First-principles data

Mn4CuTe8 in F-43m by mBEEF (remark: doubtful: it includes the strain energy of another functional's geometry) → E$_{form}$ -0.35 eV/atom
Mg$_2$AuAlTe$_4$ in I$\bar{4}$2m, No. 121 by WC (remark: doubtful: it includes the strain energy of another functional's geometry) → E$_{form}$ -0.51 eV/atom
beta-Ga$_2$O$_3$ by DFT-LDA → E$_{form}$ -2.13 eV/atom [lab value: formation enthalpy -1080 kJ/mol (298 K)]
NbMnGaC in P-6m2 by r²SCAN (remark: doubtful: it includes the strain energy of another functional's geometry) → E$_{form}$ -0.30 eV/atom
Hf$_4$Zn$_2$Sn$_5$ in P2/m, No. 10 by DFT-LDA (remark: doubtful: it includes the strain energy of another functional's geometry) → E$_{form}$ -0.23 eV/atom
SrMgNiPdSi$_2$ in P2$_1$/m, No. 11 by GGA-PBEsol → E$_{form}$ -0.61 eV/atom
ordered CuS$_{0.8}$Te$_{0.2}$ in I$\bar{4}$, No. 82 by TPSS (remark: doubtful: it includes the strain energy of another functional's geometry) → E$_{form}$ -0.05 eV/atom
Sn$_3$S$_2$Se$_2$Te$_2$ in P3m1, No. 156, P3m1 order with 0% unlike pairs by r²SCAN+D3(BJ) → E$_{form}$ -0.33 eV/atom
NbMn$_8$Co$_3$ in P3m1, No. 156 by GGA-PBEsol → E$_{form}$ 0.05 eV/atom
Cs$_4$Ta$_3$NbO$_{12}$ in Im$\bar{3}$m, No. 229 by r²SCAN → E$_{form}$ -2.61 eV/atom
CuRuAl$_2$ in P4/mmm, No. 123 by DFT-LDA (remark: doubtful: it includes the strain energy of another functional's geometry) → E$_{form}$ -0.46 eV/atom
Fe$_4$Ga$_3$Ge in R3, No. 146 by HSE (remark: doubtful: it includes the strain energy of another functional's geometry) → E$_{form}$ 0.11 eV/atom
Sn$_3$Si$_3$C$_4$Ge$_2$ in Pmm2, No. 25 by SevenNet-0 (machine-learned potential) → E$_{form}$ 0.25 eV/atom
BeHg$_4$Se$_3$Te$_2$ in Imm2, No. 44 by LAK (remark: doubtful: it includes the strain energy of another functional's geometry) → E$_{form}$ -0.08 eV/atom
RbNa$_2$Bi in Pmmn, No. 59 by vdW-DF-cx (remark: doubtful: it includes the strain energy of another functional's geometry) → E$_{form}$ -0.38 eV/atom
Ag$_4$Au$_5$Zn in P2/m, No. 10 by BEEF-vdW (remark: doubtful: it includes the strain energy of another functional's geometry) → E$_{form}$ -0.06 eV/atom
BiInSe$_2$ in R$\bar{3}$m, No. 166 by r²SCAN → E$_{form}$ -0.43 eV/atom
Mn$_4$TaNbO$_9$ in P3c1, No. 158 by r²SCAN → E$_{form}$ -2.51 eV/atom
Zn2InP2 in I4/mmm by HSE → E$_{form}$ 0.02 eV/atom
CdHg$_3$Zn$_4$S$_8$ in P3m1, No. 156 by r²SCAN+rVV10 → E$_{form}$ -0.68 eV/atom
Na$_2$Cu$_2$CaBi$_2$ in R$\bar{3}$m, No. 166 by r²SCAN → E$_{form}$ -0.37 eV/atom
CuAg2NbS3Te in Cm, Cm order with 50% unlike pairs by HSE → E$_{form}$ -0.58 eV/atom
Rb$_2$In$_2$PbSn in P4mm, No. 99 by HSE (remark: doubtful: it includes the strain energy of another functional's geometry) → E$_{form}$ -0.24 eV/atom
α-PbO in P4/nmm by DFT-LDA → E$_{form}$ -1.33 eV/atom [lab value: formation enthalpy -219 kJ/mol (litharge, 298 K)]
CdMnSe2 in Cm by MACE-MPA-0+D3(BJ) (machine-learned potential) → E$_{form}$ -0.51 eV/atom
La$_3$IrCuNiAl$_3$ in P$\bar{6}$2m, No. 189 by GGA-PBEsol → E$_{form}$ -0.56 eV/atom
CuCdHgGaSe$_4$ in I$\bar{4}$, No. 82 by PET-OMAD-S (machine-learned potential) → E$_{form}$ -0.40 eV/atom
ScCuOTe in R$\bar{3}$m, No. 166 by SevenNet-0 (machine-learned potential) → E$_{form}$ -1.64 eV/atom
AlGa$_3$S$_4$I$_4$ in Cm, No. 8 by PET-OMAD-S+D3(BJ) (machine-learned potential) (remark: doubtful: it relaxed to a cell whose proportions differ from the given one's by over 8%) → E$_{form}$ -0.86 eV/atom
Ta$_5$Al in Cmmm, No. 65 by GGA-PBEsol → E$_{form}$ -0.06 eV/atom
Au$_2$ZnSnS$_4$ in P$\bar{4}$2c, No. 112 by WC (remark: doubtful: it includes the strain energy of another functional's geometry) → E$_{form}$ -0.22 eV/atom
Ta$_4$Ru$_5$Al in P4/mmm, No. 123 by PET-OMat-S (machine-learned potential) → E$_{form}$ -0.44 eV/atom